DFT results

| compound | symmetry | case | method | remark | engineering shear strain at the peak stress [%] |
|---|---|---|---|---|---|
| O1 Zn1 | P6$_{3}$mc | wurtzite structure, in shear on (10-10) along [-12-10], other stresses relaxed | GGA-PBEsol | not checked against measurements | 24.5 |
| N1 Nb1 | Fm$\bar{3}$m | in shear on (110) along [1-10], other stresses relaxed | r2SCAN meta-GGA | not checked against measurements; in r2SCAN the structure is unstable, or nearly so, even before it's strained; earlier instabilities weren't tested | 17.5 |
| Al1 Ru1 | Pm$\bar{3}$m | in shear on (001) along [100], other stresses relaxed | RPBE | not checked against measurements; in r2SCAN an instability sets in before the peak | 28 |
| Ti | P6$_{3}$/mmc | in shear on (10-10) along [-12-10], other stresses relaxed | RPBE | not checked against measurements; in r2SCAN the structure is unstable, or nearly so, even before it's strained; sensitive to the electronic smearing; earlier instabilities weren't tested | 10.5 |
| Rh | Fm$\bar{3}$m | in shear on (111) along [1-10], other stresses relaxed | r2SCAN meta-GGA | not checked against measurements | 14 |
| C | Fd$\bar{3}$m | in shear on (110) along [001], other stresses relaxed | RPBE | not checked against measurements | 19.2 |
| Ga2 O3 | C2/m | β-gallia-type structure, axes b < c < a, β = 104°, in shear on (100) along [001], other stresses relaxed | GGA-PBEsol | not checked against measurements; the crystal gives way abruptly | 22.8 |
| InP | F-43m | in shear on (111) along [11-2], other stresses relaxed | RPBE | not checked against measurements | 38.5 |
| Cu | Fm$\bar{3}$m | in shear on (111) along [-1-12], other stresses relaxed | GGA-PBEsol | not checked against measurements; in r2SCAN an instability sets in before the peak | 28 |
| Co1 Si2 | Fm$\bar{3}$m | fluorite-type structure, in shear on (001) along [100], other stresses relaxed | r2SCAN meta-GGA | not checked against measurements; in r2SCAN an instability sets in before the peak | 29.1 |
| Si2 W1 | I4/mmm | C11b structure, in shear on (110) along [1-11], other stresses relaxed | RPBE | not checked against measurements | 24.5 |
| C1 Si1 | P6$_{3}$mc | 4H polytype, in shear on (10-10) along [-12-10], other stresses relaxed | r2SCAN meta-GGA | not checked against measurements | 28 |
| Ge | Fd$\bar{3}$m | in shear on (110) along [1-10], other stresses relaxed | RPBE | not checked against measurements | 28 |
| B1 N1 | F$\bar{4}$3m | in shear on (111) along [-1-12], other stresses relaxed | GGA-PBEsol | not checked against measurements | 26.2 |
| N1 Ti1 | Fm$\bar{3}$m | in shear on (110) along [1-10], other stresses relaxed | r2SCAN meta-GGA | not checked against measurements; in r2SCAN an instability sets in before the peak | 21 |
| ZrB2 | P6/mmm | AlB2-type structure, in shear on (10-10) along [0001], other stresses relaxed | GGA-PBEsol | not checked against measurements; the crystal gives way abruptly | 29.8 |
| Ir | Fm-3m | in shear on (110) along [1-10], other stresses relaxed | GGA-PBEsol | not checked against measurements; in r2SCAN an instability sets in before the peak | 26.3 |
| W | Im$\bar{3}$m | in shear on (123) along [-1-11], other stresses relaxed | GGA-PBEsol | not checked against measurements | 17.5 |
| Mg1 O1 | Fm$\bar{3}$m | in shear on (111) along [11-2], other stresses relaxed | RPBE | not checked against measurements; in r2SCAN an instability sets in before the peak | 38.5 |
| Ca1 F2 | Fm$\bar{3}$m | fluorite-type structure, in shear on (001) along [100], other stresses relaxed | RPBE | not checked against measurements; in r2SCAN an instability sets in before the peak | 42 |
| Ta | Im-3m | in shear on (001) along [100], other stresses relaxed | RPBE | not checked against measurements | 21.9 |
| Li1 Nb1 O3 | R3c | LiNbO3-type structure, in shear on (0001) along [2-1-10], other stresses relaxed | GGA-PBEsol | not checked against measurements | 14 |
| Hf1 O2 | P2$_{1}$/c | baddeleyite structure, axes a < b < c, β = 100°, in shear on (110) along [00-1], other stresses relaxed | r2SCAN meta-GGA | not checked against measurements | 11.3 |
| Hf1 N1 | Fm$\bar{3}$m | in shear on (001) along [110], other stresses relaxed | RPBE | not checked against measurements | 28 |